HSE06 ΔSCF on r2SCAN+rVV10 geometries gives an O atom (in C4H10AlO4; bonded to C and Al; accepting 2 H bonds from O) of the adsorbed product of the step O-AlMe(OiPr)* + O3 → O-AlMe(OCMe2-OOOH)* (earlier: AlMe2(OiPr) monomer binds at O-H and loses Me as CH4) on hydroxylated α-Al2O3(0001) termination with 15.3 μ-OH/nm² (at a coverage of 0.73/nm²) (remark: its lab check passed, but had no case like this; the product may have lower forms) a core-level O 1s binding energy (from the vacuum level of the adsorbate-free surface, calibrated to one measured line) of 535.22 eV and a core-level O 1s binding-energy shift (relative to the substrate's own line) of 1.07 eV.
a mean-field microkinetic model on optB88-vdW//rev-vdW-DF2 (worse than guessing on published processes) gives Ir thermal ALD (Ir(EtCp)(COD)/purge/H2/purge) on Ir(100) (doses: 10 Pa for 2 s then 100 Pa for 10 s, with 5 s purges, cod: 1,5-cyclooctadiene) (remark: this model missed its lab check; the model has no sink for the precursor's carbon, so any that stays limits growth) a lowest temperature of the ALD window (scanned from 50 to 400 °C) of 275 °C.
PBEsol on HSE06 geometries predicts that interstitial H (charge -1; 2.5 Å into the amorphous SiO2 from the interface; nearest its centre are H at 0.0 Å, Si at 1.4 Å and O at 2.3 Å) in a stack of amorphous Hf0.5Zr0.5O2 on amorphous SiO2 (remark: atoms' shifts narrowly missed their lab check; one small model of the interface) has an initial-state O 1s binding-energy shift caused by the defect (one atom 2.7 Å from the defect's centre) of -0.18 eV, an initial-state O 1s binding-energy shift caused by the defect (one atom 3.0 Å from the defect's centre) of 0.12 eV, an initial-state Si 2p binding-energy shift caused by the defect (one atom 3.1 Å from the defect's centre) of -0.26 eV, an initial-state Hf 4f binding-energy shift caused by the defect (one atom 3.2 Å from the defect's centre) of -0.51 eV, an initial-state Si 2p binding-energy shift caused by the defect (one atom 3.2 Å from the defect's centre) of -0.04 eV and an initial-state O 1s binding-energy shift caused by the defect (one atom 3.2 Å from the defect's centre) of -0.28 eV.
PBEsol on HSE06 geometries predicts that the Ga-La pair (Ga(Hf)–La(Hf)) in ordered Hf0.5Zr0.5O2 (Pc) (polar orthorhombic phase, Hf and Zr in alternate (001) planes, charge -1, spin 1/2, about C1 symmetry, nucleus: O with 1 Ga at 1.93 Å, 1 O at 2.09 Å, 1 Zr at 2.13 Å and 1 La at 2.44 Å, 2.09 Å from the atom with the most spin) (remark: this charge is never the stable one) has an isotropic ¹⁷O hyperfine coupling a of -51.6 MHz, an axial ¹⁷O hyperfine coupling b (A∥ = a + 2b) of -63.1 MHz and a net spin on the atom (in its Voronoi cell) of 0.404 electrons.
r2SCAN gives an O atom (bonded to 3 In and 1 Zn; to 3 In without the defect; 3.10 Å from the defect) at an O vacancy holding one H (charge -1; as H on metal; the missing O was bonded to 4 In; nearest metals In at 2.1 Å, In at 2.1 Å, In at 2.5 Å, In at 2.6 Å and In at 2.8 Å) in amorphous multicomponent oxide with In, Ga and Zn cations in a mole ratio of 3:1:1 (remark: such values missed their lab check; a learned potential made the glass; it may ionize in a larger cell; metals trap two of the electrons, and in HSE06 such forms are almost never as stable as charge +1) a quadrupole coupling C_Q of ¹⁷O of 4.41 MHz and a field-gradient asymmetry η of 0.77.
r2SCAN-D4/SMD//B3LYP-D4 gives the Ta–O bond-breaking reaction of the Ta2O5 model cluster TaO(OH)2-OTaO(OH)2 with HO2⁻ (O–O bond retained) in water (3 additional explicit H₂O, etchant at 1 mol L⁻¹, path starting with binding of the new group at the metal center) (remark: this method missed its lab check; includes the metal's uptake of water; the metal may hold too few waters; forms with a further bridge, which can be much lower, were left out) a Gibbs energy of the reactant complex relative to the separated reactants (25 °C) of -122.8 kJ/mol, a Gibbs energy of the first transition state relative to the separated reactants (Ta-O forms, 25 °C) of -116.1 kJ/mol, a Gibbs energy of the first intermediate relative to the separated reactants (with the bond whole and a new group other than water on the metal, 25 °C) of -129.3 kJ/mol, a Gibbs energy of the second transition state relative to the separated reactants (H transfer, 25 °C) of -127.5 kJ/mol, a Gibbs energy of the second intermediate relative to the separated reactants (with the bond whole and a new group other than water on the metal, 25 °C) of -162.2 kJ/mol and a Gibbs energy of the third intermediate relative to the separated reactants (with the bond whole and a new group other than water on the metal, 25 °C) of -178.8 kJ/mol.
HSE06 ΔSCF on r2SCAN geometries gives an O atom (of a hydroxyl; neighbours Ga at 1.87 Å (which has 4 O), Ga at 1.94 Å (5 O); H at 0.997 Å; 1.0 Å from the defect) at an O vacancy holding two H (charge +2; as one H on metal and a hydroxyl; the missing O was bonded to 3 Ga; nearest metals Ga at 1.9 Å, Ga at 2.0 Å, Ga at 2.4 Å, In at 3.3 Å and Ga at 3.3 Å) in a-InGaO (In:Ga = 1:1) (remark: a learned potential made the glass; without the cell's charged background, about 0.2 eV higher per unit of positive charge) a core-level O 1s binding-energy shift (relative to its element's mean in the defect-free film) of 1.68 eV.
r2SCAN predicts that an O atom (bonded to 2 In, 1 Ga and 1 Zn; 3.07 Å from the defect) at an O vacancy holding one H (charge +1; as H on metal; the missing O was bonded to 2 In and 2 Zn; nearest metals Zn at 2.0 Å, In at 2.3 Å, In at 2.3 Å, Zn at 3.0 Å and Zn at 3.1 Å) in amorphous multicomponent oxide with In, Ga and Zn cations in a mole ratio of 2:1:3 (remark: such values missed their lab check; a learned potential made the glass) has a quadrupole coupling C_Q of ¹⁷O of -2.85 MHz and a field-gradient asymmetry η of 0.67.
r2SCAN on HSE06 geometries predicts that Al on Ga's site next to Zn on Ga's site in β-Ga2O3 (C2/m) (charge +1, spin 1, on the Ga site with 4 O at a mean 1.84 Å and the Ga site with 6 O at a mean 2.00 Å, about C1 symmetry, nucleus: O with 3 Ga at 1.87 to 2.03 Å, 3.91 Å from the atom with the most spin) has a quadrupole coupling eQVzz/h of ¹⁷O of 0.87 MHz and a net spin on the atom (in its Voronoi cell) of 0.264 electrons.
rev-vdW-DF2//r2SCAN+rVV10 gives the ligand transfer F* + SiCl4 → Cl* + SiFCl3, which hands Cl to a top In atom (originally bonded to 6 F; already with 1 Cl in place of as many F) on (01-12) surface of InF3 (cell area 1.17 nm²) (remark: r2SCAN+rVV10 missed its lab check on barriers; a lower path may exist) an activation barrier (from the adsorbed state) of 0.66 eV and a transition-state energy (relative to the separated reactants) of 0.31 eV.
HSE06 on r2SCAN geometries predicts that oxygen on the nitrogen sublattice at a threading edge dislocation with b = 1/3⟨11-20⟩ in aluminium nitride (AlN) (P63mc) (Burgers vector 1/3⟨11-20⟩, line along [0001], glide plane (1-100), core structure: 4 ring, one defect per 10.0 Å of line) (remark: the same calculation in r2SCAN missed its lab check in Si; the clean core has a lower form, which was corrected for) has a binding energy to the dislocation (positive if they attract, charge +1) of 1.33 eV.
r2SCAN+rVV10 predicts that a bilayer of GaSe-type In2SeTe (Se-In-In-Te from the bottom) on GaSe-type In2SeTe (Te-In-In-Se from the bottom) sliding from AbbA BccB to AbbA CaaC stacking (sites lettered from the bottom, anions in capitals) (remark: not checked against measurements) has a sliding barrier per area of 1.678 meV/Å², a peak interlayer shear stress of 355 MPa, a 2D elastic constant C11 of one layer of 54.2 N/m and a 2D elastic constant C12 of one layer of 15.0 N/m.